Simulation summary

IrCoZnGa (F-43m) by PET-OMat-S (machine-learned potential) → bulk modulus 186 GPa
Ti<sub>3</sub>V<sub>2</sub>Si<sub>4</sub> (P2<sub>1</sub>/c), +0.75% biaxial strain in the (001) plane by PET-OMat-S (machine-learned potential) → energy relative to the unstrained cell 1.643 meV/atom, mean in-plane stress, positive in tension 2.405 GPa
Ga<sub>3</sub>Ru<sub>2</sub>Y<sub>2</sub> (C2/m) by GAM → theoretical band gap 0.00 eV
C32H22O2 (P21/c), at 2 GPa by TASK → hole mass (harmonic mean over directions) 0.750 m_e
Mg5TaO6 (C2/m) by LAK (remark: doubtful: it includes the strain energy of another functional's geometry) → formation energy -2.43 eV/atom
Co<sub>5</sub>Ni<sub>2</sub>RhRu<sub>2</sub> (R-3m) by SevenNet-l3i5 (machine-learned potential) → lowest optical phonon at the zone centre (negative if imaginary) 61.64 cm⁻¹
C<sub>14</sub>H<sub>24</sub>Si<sub>2</sub> (C2/m), at 1 GPa by AK13 (remark: doubtful) → hole mass (harmonic mean over directions) 4.536 m_e
Cu7Sn3 (C2/m), +1.5% uniaxial strain along [001] by DFT-r2SCAN → longest distance from Sn to its first shell of neighbours 3.068 Å, mean transverse strain -0.761 %
BiCaCsBr<sub>6</sub> (P-31m) by DFT-PBEsol → mean electron effective mass 1.02 m_e
CaSO<sub>4</sub> (I4<sub>1</sub>/a) by AM05 → hole mass (harmonic mean over directions) 4.489 m_e
Ir8Ag (I4/mmm) by HSE12s → theoretical band gap 0.00 eV
Ni<sub>5</sub>Co<sub>5</sub>Fe<sub>2</sub> (C2/m) by DFT-HSE06 → density of states within about 0.4 eV of the Fermi level 0.283 states/eV per atom, spin polarisation near the Fermi level -27.21 %, largest spin moment on one atom 3.329 μB
ordered SnW<sub>0.5</sub>Mo<sub>0.5</sub>S<sub>4</sub> (P3m1) by TASK (remark: doubtful: so small a gap may close between the k-points) → onset of strong absorption (10 per μm) 2.015 eV, reflectance at 589 nm 33.79 %, refractive index at 589 nm 3.685, extinction coefficient at 589 nm 0.560, refractive index at 193 nm 2.600, extinction coefficient at 193 nm 2.039
Al<sub>2</sub>ScCu<sub>3</sub>Se<sub>6</sub> (C2) by DFT (LDA) (remark: doubtful: it includes the strain energy of another functional's geometry) → formation energy -0.68 eV/atom
Ru<sub>3</sub>ZrN<sub>4</sub> (Cmmm), at 12 GPa by DFT (LDA) → theoretical band gap 0.00 eV
A15 V3Ir (Pm-3n), -1.2% biaxial strain in the (110) plane by DFT-PBEsol → energy relative to the unstrained cell 5.682 meV/atom, mean in-plane stress, positive in tension -5.624 GPa
Pt2Zn4InSi (P-6m2), on the lattice of Pt2Zn4AlSi by DFT-r2SCAN → density of states within about 0.2 eV of the Fermi level 0.150 states/eV per atom
Co4PdCu (P-6), +1.6% uniaxial strain along [11-20], other dimensions held by DFT-PBEsol → mean distance to the nearest neighbour 2.495 Å, shortest distance from Co to its first shell of neighbours 2.476 Å, longest distance from Co to its first shell of neighbours 2.664 Å
La3Ni2O6 (I4/mmm), at 4 GPa by PBEsol+DMFT → largest lasting moment of a d shell in the paramagnet 1.341 μB, largest instantaneous moment of a d shell 1.578 μB
paramontroseite VO<sub>2</sub>, -0.8% biaxial strain in the (010) plane by SOGGA11 → net magnetic moment 0.33 μB/atom
Co7Pt (Fm-3m), +3% biaxial strain in the (001) plane by PBEsol+DMFT → theoretical band gap 0.00 eV
Ag<sub>5</sub>Pt<sub>3</sub> (Cmmm), +6.75% shear strain between [100] and [010] by DFT (LDA) → density of states within about 0.2 eV of the Fermi level 0.483 states/eV per atom
Sc2FeAg (P4/mmm) by SevenNet-0 (machine-learned potential) → lowest optical phonon at the zone centre (negative if imaginary) 79.26 cm⁻¹
Pd<sub>9</sub>CoFe<sub>2</sub> (P4/mmm), +6.75% shear strain between [001] and [100] by optPBE-vdW → density of states within about 0.4 eV of the Fermi level 1.129 states/eV per atom, spin polarisation near the Fermi level -52.25 %, largest spin moment on one atom 3.186 μB